Simulation summary

gaseous GeH2(SMe2), name: (dimethyl sulfide)dihydridogermanium by PBE0-D3(BJ)//ωB97X-D3(BJ) (remark: not checked against measurements) → vertical ionisation energy (VIE) 7.78 eV, first adiabatic ionization energy 7.13 eV, EA_ad (anion is a loosely bound fragment complex) 0.37 eV, anion vertical detachment energy (anion consists of loosely bound fragments) 1.44 eV
gaseous CaI2, name: calcium diiodide by r2SCAN-D4//ωB97X-D3(BJ) (remark: not checked against measurements) → vertical ionisation energy (VIE) 8.63 eV, adiabatic ionisation potential (AIP) for forming the rearranged cation 8.35 eV, adiabatic electron affinity (AEA) 1.28 eV
gaseous BMe2(NMe3), name: dimethyl(trimethylamine)boron by CCSD(T)//ωB97X-D3(BJ) (remark: not checked against measurements) → vertical ionisation energy (VIE) 5.10 eV, first adiabatic ionization energy 4.23 eV
gaseous SbEtCl2, name: dichloro(ethyl)antimony by B2GP-PLYP-D3(BJ)//ωB97X-D3(BJ) (remark: not checked against measurements) → vertical ionisation energy (VIE) 9.39 eV, first adiabatic ionization energy 9.02 eV, adiabatic electron affinity (AEA) 1.56 eV, anion vertical electron detachment energy (VEDE) 3.18 eV
gaseous MoBr2(CO)3, name: dibromotricarbonylmolybdenum by PBE0-D3(BJ)//ωB97X-D3(BJ) (remark: not checked against measurements; a ground state's spin is unsure) → vertical ionisation energy (VIE) 8.63 eV, first adiabatic ionization energy 8.29 eV, VEA 2.50 eV, adiabatic electron affinity (AEA) 3.30 eV
gaseous In(SiH3), name: (silyl)indium by PBE0-D3(BJ)//ωB97X-D3(BJ) (remark: not checked against measurements) → vertical ionisation energy (VIE) 7.38 eV, first adiabatic ionization energy 7.10 eV, VEA 0.71 eV, adiabatic electron affinity (AEA) 0.78 eV, anion vertical electron detachment energy (VEDE) 0.80 eV
gaseous GeCpMe3, name: (cyclopentadienyl)trimethylgermane by PBE0-D3(BJ)//ωB97X-D3(BJ) (remark: not checked against measurements) → vertical ionisation energy (VIE) 7.93 eV, first adiabatic ionization energy 7.51 eV
gaseous SiH3(CH2tBu), name: (neopentyl)silane by ωB97M-V//ωB97X-D3(BJ) (remark: not checked against measurements) → vertical ionisation energy (VIE) 10.42 eV, first adiabatic ionization energy 9.43 eV
gaseous GeCl2I, name: dichloroiodogermyl radical by PBE0-D3(BJ)//ωB97X-D3(BJ) (remark: not checked against measurements) → vertical ionisation energy (VIE) 9.05 eV, first adiabatic ionization energy 8.17 eV, adiabatic electron affinity (AEA) 3.72 eV
gaseous TeH(vinyl), name: hydrido(vinyl)tellurium by r2SCAN-D4//ωB97X-D3(BJ) (remark: not checked against measurements) → vertical ionisation energy (VIE) 8.21 eV, first adiabatic ionization energy 8.04 eV
gaseous IrO2H, name: hydridodioxoiridium by ωB97M-V//ωB97X-D3(BJ) (remark: not checked against measurements) → vertical ionisation energy (VIE) 11.17 eV, first adiabatic ionization energy 10.95 eV, adiabatic electron affinity (AEA) 2.02 eV
gaseous Pt(O2CH)2, name: bis(formato)platinum by PBE0-D3(BJ)//ωB97X-D3(BJ) (remark: not checked against measurements) → vertical ionisation energy (VIE) 9.42 eV, first adiabatic ionization energy 9.25 eV, VEA 0.28 eV, electron affinity (adiabatic, anion rearranged) 1.86 eV, vertical detachment energy (VDE) of the structurally rearranged anion 3.68 eV
gaseous SnEt3, name: triethyltin by B2GP-PLYP-D3(BJ)//ωB97X-D3(BJ) (remark: not checked against measurements) → vertical ionisation energy (VIE) 6.90 eV, first adiabatic ionization energy 6.08 eV, VEA 0.98 eV, adiabatic electron affinity (AEA) 1.60 eV, anion vertical electron detachment energy (VEDE) 1.96 eV
gaseous CF3CH=CF2, name: 1,1,3,3,3-pentafluoropropene by ωB97M-V//ωB97X-D3(BJ) → vertical ionisation energy (VIE) 11.11 eV, first adiabatic ionization energy 10.57 eV, adiabatic electron affinity (AEA) 0.03 eV
gaseous SnH3(iPr), name: trihydrido(isopropyl)tin by B2GP-PLYP-D3(BJ)//ωB97X-D3(BJ) (remark: not checked against measurements) → vertical ionisation energy (VIE) 9.50 eV, adiabatic ionization energy (AIE) with the cation as a loose complex of fragments 8.23 eV
gaseous Ni(NMe2), name: (dimethylamido)nickel by ωB97M-V//ωB97X-D3(BJ) (remark: not checked against measurements; the double hybrid and the other functionals disagree) → vertical ionisation energy (VIE) 6.77 eV, first adiabatic ionization energy 6.70 eV
gaseous ZrCl2(OtBu), name: (tert-butoxo)dichlorozirconium by r2SCAN-D4//ωB97X-D3(BJ) (remark: not checked against measurements) → vertical ionisation energy (VIE) 7.13 eV, first adiabatic ionization energy 6.85 eV, VEA 0.65 eV, adiabatic electron affinity (AEA) 0.73 eV, anion vertical electron detachment energy (VEDE) 0.79 eV
gaseous SiH2F(NsBu2), name: (di-sec-butylamino)fluorosilane by ωB97M-V//ωB97X-D3(BJ) (remark: not checked against measurements) → vertical ionisation energy (VIE) 8.47 eV, first adiabatic ionization energy 7.98 eV
gaseous Mo(NtBu)2Me, name: bis(tert-butylimido)(methyl)molybdenum by B2GP-PLYP-D3(BJ)//ωB97X-D3(BJ) (remark: not checked against measurements) → vertical ionisation energy (VIE) 6.49 eV, first adiabatic ionization energy 6.09 eV, VEA 0.72 eV
gaseous W(vinyl)F5, name: pentafluoro(vinyl)tungsten by PBE0-D3(BJ)//ωB97X-D3(BJ) (remark: not checked against measurements) → vertical ionisation energy (VIE) 10.95 eV, adiabatic ionisation potential (AIP) for forming the rearranged cation 9.26 eV, VEA 2.46 eV, adiabatic electron affinity (AEA) 2.88 eV, anion vertical electron detachment energy (VEDE) 3.31 eV
gaseous Si(NH2)2, name: diamidosilicon by r2SCAN-D4//ωB97X-D3(BJ) (remark: not checked against measurements) → vertical ionisation energy (VIE) 8.53 eV, first adiabatic ionization energy 7.97 eV
gaseous Si2H5(NiPr2), name: (diisopropylamino)disilane by ωB97M-V//ωB97X-D3(BJ) → vertical ionisation energy (VIE) 7.80 eV, first adiabatic ionization energy 7.49 eV
gaseous LaH(NHMe)2, name: hydridobis(methylamido)lanthanum by CCSD(T)//ωB97X-D3(BJ) (remark: not checked against measurements) → vertical ionisation energy (VIE) 8.08 eV, adiabatic ionisation potential (AIP) for forming the rearranged cation 5.95 eV, VEA 0.23 eV, adiabatic electron affinity (AEA) 0.42 eV, anion vertical electron detachment energy (VEDE) 0.51 eV